Calculated properties

carbon-doped InAs (F-43m) with a dopant concentration of 6.6×10²⁰ atoms/cm³ (3.7% of the indium replaced), periodic array of neutral dopants, at the undoped r2SCAN+rVV10 lattice, no spin-orbit coupling by HSE06 on r²SCAN geometries (remark: not checked against measurements; its carriers are neither clearly free nor bound; the conduction band edge is ill-defined) => change in energy on doping of the lowest level arising from the conduction band edge splitting -0.737 eV, CB-edge spectral weight in the lowest split level 51 %, dopant-induced shift of the second-lowest CBM sublevel 0.557 eV, spectral weight of the second-lowest level of the split conduction band edge 44 %